Calculated properties

Q: What does r²SCAN on r²SCAN+rVV10 geometries give for amorphous Si3N4 with 4.3 F and 4.3 NH per nm² (remark: one small patch, and a learned potential made the glass; the surface is metastable, as it has a lower form)?
A: The electronic relative permittivity at the centre of a thin slab, normal to its plane is 4.0.

Task: estimate the harmonic transition-state theory on RPBE//rev-vdW-DF2 result for the fragmentation of Ir(211)-bound BH2OC(CF3)(CHC(CF3)(O)) into BH2 and hexafluoroacetylacetonate (hfac) adsorbates (hfac: hexafluoroacetylacetonate) (remark: a lower path, on which other bonds change too, may exist; the barrier may be far too high, as the path may not begin at the reactant's lowest pose; further bonds break past the saddle).
Answer: log10 of the reverse rate coefficient in s⁻¹ per surface site at 300 °C, for unit coverages of the reacting species 3.8 and log10 of the reactive sticking coefficient at 300 °C -1.5

Task: estimate the harmonic transition-state theory on rev-vdW-DF2 result for the reaction cyclo[C(C(CH3)2)CHCHC(CH3)(O)CHCH]* → cyclo[C(C(CH2)(CH3))CHCHC(CH3)(O)CHCH]* + H* on Ru(10-11) (remark: this method missed its lab check on barriers).
Answer: 200 °C forward rate constant, log10(k/s⁻¹) 10.1, 300 °C forward rate constant, log10(k/s⁻¹) 10.6, 400 °C forward rate constant, log10(k/s⁻¹) 11.0 and log10 of the reverse rate coefficient in s⁻¹ per surface site at 300 °C, for unit coverages of the reacting species 5.1

Q: What does HSE06 on r²SCAN geometries give for the intrinsic SF on (111) in aluminum arsenide (AlAs) [F-43m] (at an electron carrier density ne of 10×10^20 cm^-3) (remark: not checked against measurements)?
A: The planar fault energy is 51.7 mJ/m².

Task: estimate the transition-state theory on ωB97M-V//r²SCAN+rVV10 result for the reaction C4H7O2* + H* → C3H8 + CO2* at a full inhibitor layer of butanoic acid (bound by nPrCOOH + OH* → C4H7O2* + H2O; 5.0 per nm²) on amorphous HfO2 with 6.7×10¹⁴ OH/cm² (1.19 nm² of surface per supercell) (remark: r2SCAN+rVV10 missed its lab check on layers' densities and losses; a product that is written as adsorbed lies loose; one patch of a glass that a learned potential made; other bonds change too; the loss may only thin the layer; with estimated vibrations).
Answer: log10 of the net rate per site in s⁻¹ at 150 °C, for this reaction in the absence of competing ones -25.8, log10 of the net rate per site in s⁻¹ at 250 °C, for this reaction in the absence of competing ones -18.3, log10 of the net rate per site in s⁻¹ at 350 °C, for this reaction in the absence of competing ones -13.2 and log10 of the net rate per site in s⁻¹ at 450 °C, for this reaction in the absence of competing ones -9.5

Q: What does RPBE give for diffusion of Rh-site Al via Rh vacancies in rhodium (Rh) [Fm-3m] (path: the lowest for long-range travel)?
A: The migration energy barrier is 1.50 eV.

Q: What does CCSD(T) with measured sublimation enthalpies give for the reaction MoI4(g) + 1/2 Si2H6(g) → Mo(s) + SiI4(g) + 3/2 H2(g)?
A: The ΔH_rxn(298 K) is -2.57 eV.

Task: estimate the r²SCAN result for F at an interstitial site in amorphous In-Ga oxide (In:Ga = 1:2 at. ratio) (charge state -1, fluoride ion, bond lengths F–Ga 2.00 Å and F–In 2.17 Å) (remark: a learned potential made the glass).
Answer: highest harmonic wavenumber of the defect with the host atoms frozen 391 1/cm and Bader partial charge on that fluorine -0.80 e

Task: estimate the RPBE on r²SCAN+rVV10 geometries result for Mn single atom + V_S(top) in free-standing GaS monolayer (remark: not checked against measurements; leaving the opening costs more).
Answer: activation energy for penetration of the sheet from its lowest-energy site 2.66 eV

Q: What does ωB97M-V//ωB97X-D3(BJ) give for the gas-phase dissociation Co(SiH3)(CO)3⁺ → Co(SiH3)(CO)2⁺ (rearranged) + CO (remark: not checked against measurements; far from the other functionals; the double hybrid and the other functionals disagree)?
A: The 0 K dissociation energy is 1.03 eV.

Q: What does PBE0-D3(BJ)//ωB97X-D3(BJ) give for the reactant complex for gas-phase abstraction from MoOF4 by CH3 to give MoOF3 and CH3F (2S+1 = 2) (remark: not checked against measurements)?
A: The H_rel (298 K, separated reactants as zero) is -20.9 kJ mol⁻¹.

Q: What does ωB97M-V//ωB97X-D3(BJ) give for gas-phase negative ion formation via e⁻ + SnOCl2 → SnCl2⁻ + O (remark: not checked against measurements)?
A: The thermochemical threshold at 0 K is 0.58 eV.

Q: What does harmonic transition-state theory on rev-vdW-DF2 give for SiBr2I(ads) → SiBr2(ads) + I(ads) on Si-terminated tetragonal MoSi2(112) (remark: this method missed its lab check on barriers; the saddle is mainly another motion than the bond's breaking)?
A: The 200 °C forward rate constant, log10(k/s⁻¹) is 11.8, the 300 °C forward rate constant, log10(k/s⁻¹) is 11.9, the 400 °C forward rate constant, log10(k/s⁻¹) is 11.9 and the log10 of the reverse rate coefficient in s⁻¹ per surface site at 300 °C, for unit coverages of the reacting species is 7.9.

Task: estimate the HSE06 on r²SCAN+rVV10 geometries result for an α-In2Se3-structured In2S3 single layer (relaxed from a polar start, fourfold metal below and sixfold above) (remark: not checked against measurements; another form is lower than the polar one).
Answer: VBM vs. upper vacuum level (at 0.25 of Γ→M) -7.748 eV and Γ-valley conduction band edge Ec relative to the vacuum level on the upper side -5.667 eV

Task: estimate the r²SCAN+rVV10 result for a free-standing (11-20) film of 10 cation layers cut from wurtzite (P63mc) ZnO (with 4 H2O taken up on each face per 29 Å² cell) (remark: not checked against measurements; some molecules are loosely bound and turn easily; sensitive to the arrangement of H; the k-mesh can miss a band edge).
Answer: bulk-referenced electron affinity (average of the two surfaces) 5.20 eV

Q: What does ωB97M-V//ωB97X-D3(BJ) give for gaseous Cu(CO) (name: carbonylcopper) (remark: not checked against measurements; a ground state's spin is unsure)?
A: The adiabatic electron affinity (anion is a weakly bound complex of fragments) is 0.82 eV and the vertical detachment energy of the anion (weakly bound fragments) is 1.14 eV.